Simulation summary

## trigonal Co2AlSi2(11-20)/monoclinic ZrO2(11-1) interface
r²SCAN+rVV10 with HSE06 band edges results
remark: this method failed a lab check: a barrier's change between two metals on one substrate
electron Schottky barrier: 1.31 eV
hole Schottky barrier: 3.89 eV

## cubic Au(111)/rhombohedral GeTe(11-20) interface
r²SCAN+rVV10 with HSE06 band edges results
remark: this method failed a lab check: a barrier's change between two metals on one substrate
electron Schottky barrier: 0.677 eV

## film of cubic SrO(100) on tetragonal AgYTe2(001)
r²SCAN+rVV10 results
W_sep: 0.741 J m⁻²
d_min (film–substrate): 2.11 Å
interface dipole Δ: -2.64 eV

## film of cubic LiF(100) on cubic GaP(100)
r²SCAN+rVV10 results
W_sep: 0.388 J m⁻²
d_min (film–substrate): 2.19 Å
interface dipole Δ: -1.46 eV

## Cmc21 BaZnF4(010) on P4/mmm K2PdCl4(201)
r²SCAN+rVV10 results
W_sep: 0.294 J m⁻²
d_min (film–substrate): 2.61 Å
interface dipole Δ: -0.0726 eV

## film of cubic Li3Sb(111) on orthorhombic PbBr2(001)
r²SCAN+rVV10 results
W_sep: 0.647 J m⁻²
d_min (film–substrate): 2.49 Å
interface dipole Δ: -0.358 eV

## V(110) on Y2SiO5(001) (X2 oxyorthosilicate structure)
r²SCAN+rVV10 results
interfacial spacing d: 1.45 Å

## film of tetragonal La2BiO2(101) on cubic Na2Te(110)
r²SCAN+rVV10 results
d_min (film–substrate): 2.16 Å
interface dipole Δ: -0.259 eV

## cubic KBr(110)/orthorhombic Rb2S5(001) stack, coincidence cell 2
r²SCAN+rVV10 with HSE06 band edges results
VBM of KBr relative to Rb2S5: -1.39 eV
CBM of KBr relative to Rb2S5: 1.37 eV

## Fm-3m Ir(100) on I41/amd HfSiO4(101)
r²SCAN+rVV10 results
remark: this method failed a lab check: work of separation
W_sep: 1.61 J m⁻²

## film of cubic ZnSe(111)A on InSe(0001) [P6_3/mmc]
r²SCAN+rVV10 results
W_sep: 0.358 J m⁻²
d_min (film–substrate): 2.93 Å
interface dipole Δ: 0.494 eV

## film of cubic LaS(100) on cubic TaC(100)
r²SCAN+rVV10 results
W_sep: 1.27 J m⁻²
d_min (film–substrate): 2.67 Å
work function difference (LaS minus TaC): -1.71 eV

## film of cubic Ag(111) on cubic BaTe(100)
r²SCAN+rVV10 results
remark: this method failed a lab check: work of separation
W_sep: 0.792 J m⁻²

## tetragonal PrOI(001)/tetragonal NiF2(100) stack
r²SCAN+rVV10 with HSE06 band edges results
remark: 4f levels left out
VBM of PrOI relative to NiF2: 2.51 eV
CBM of PrOI relative to NiF2: 0.846 eV

## Fm-3m Co2FeAl(110) on Pnma SrHfO3(001), fit 2
r²SCAN+rVV10 with HSE06 band edges results
remark: this method failed a lab check: a barrier's change between two metals on one substrate
electron Schottky barrier: 1.82 eV
hole Schottky barrier: 3.92 eV

## Ti3InB4 [P-6m2]
BEEF-vdW results
density: 5.52 g/cm^3
energy above the lowest-energy combination of other phases: 7 meV per atom
density of states at the Fermi energy: 0.29 per eV per atom